Formula	System	Method	Remark	COM–sheet midplane separation [Å]	Centre-of-mass distance from the centre of the defect measured parallel to the sheet [Å]	Angle between the line from the molecule's F to its H and the normal that points away from the sheet [degrees]	net Bader charge on the molecule [e]	Shortest H(molecule)–C(sheet) distance [Å]	Intramolecular F–H distance [Å]
one HF molecule on free-standing graphene with a trivacancy	at the physisorption minimum	r2SCAN+rVV10	the molecule can also react with the sheet	2.60	0.68	144	-0.04	2.21	0.939